Computed values

We ran DFT-r2SCAN on Mn<sub>4</sub>FeRh<sub>5</sub> intermetallic in P4/mmm and found that its magnetic moment is 2.2 μB per atom.
When the rubidium neptunium zirconium sulfide Rb<sub>3</sub>Np<sub>3</sub>ZrS<sub>8</sub> in R-3m is calculated with r²SCAN+rVV10, the magnetic moment is 0.8 μB per atom.
We ran DFT-r2SCAN on FeCo2Ni5 in Pbam and found that its magnetic moment is 1.3 μB per atom.
When La<sub>6</sub>NiRh<sub>2</sub> intermetallic in P2<sub>1</sub>/c is calculated with DFT-r2SCAN, the magnetic moment is 0.1 μB per atom.
We ran r²SCAN+rVV10 on Nb3VTe8 in P-6m2 and found that its magnetic moment is 0.3 μB per atom.
We ran r²SCAN+rVV10 on ordered PuI<sub>0.5</sub>Cl<sub>1.5</sub> in C2/m and found that its magnetic moment is 2.0 μB per atom.
When Ba<sub>4</sub>Os<sub>6</sub>O<sub>18</sub>Cl in I23 is calculated with DFT-r2SCAN, the magnetic moment is 0.0 μB per atom.
We ran DFT-r2SCAN on Ni<sub>2</sub>Pd<sub>3</sub>Cu intermetallic in P4/mmm and found that its magnetic moment is 0.4 μB per atom.
We ran r²SCAN+rVV10 on the gadolinium cobalt chloride Gd<sub>6</sub>CoCl<sub>10</sub> in P-1 and found that its magnetic moment is 0.0 μB per atom.
We ran r²SCAN+rVV10 on the copper manganese telluride CuMn<sub>5</sub>Te<sub>8</sub> in F-43m and found that its magnetic moment is 1.4 μB per atom.
We ran DFT-r2SCAN on the aluminum tungsten selenide AlW<sub>4</sub>Se<sub>8</sub> in F-43m and found that its magnetic moment is 0.1 μB per atom.
We ran DFT-r2SCAN on BaCrTeO<sub>6</sub> in C2 and found that its magnetic moment is 0.0 μB per atom.
When the lead mercury manganese chloride PbHgMnCl<sub>6</sub> in P-31c is calculated with r²SCAN+U+rVV10, the magnetic moment is 0.0 μB per atom.
When Tl3Sc3NpSe8 in R-3m is calculated with r²SCAN+rVV10, the magnetic moment is 0.0 μB per atom.
When BeB<sub>12</sub>C<sub>2</sub> in R-3m is calculated with DFT-r2SCAN, the magnetic moment is 0.0 μB per atom.
When the cobalt palladium rhodium oxide CoPdRh<sub>2</sub>O<sub>6</sub> in Cmmm is calculated with r²SCAN+U, the magnetic moment is 0.1 μB per atom.